First-principles data

vanadium ferrite (space group Imm2) by r2SCAN meta-GGA => E$_f$ -1.98 eV/atom
LiMnO(SO4) (space group Cc) by r2SCAN meta-GGA => largest site-resolved magnetic moment 3.15 μB, μ$_{0M}$ 0.00 T, min(E$_{non}$-FM) − E$_{FM}$ -16 meV per magnetic atom
Li$_2$Be$_5$H$_{12}$ (space group I$\bar{4}$) by DFT (PBE) => mass per unit volume 0.72 g cm⁻³, cohesive energy of the solid 2.70 eV/atom
InSiTe$_3$ (space group R$\bar{3}$) by HSE06+D3 => total magnetic moment per atom 0.00 μB/atom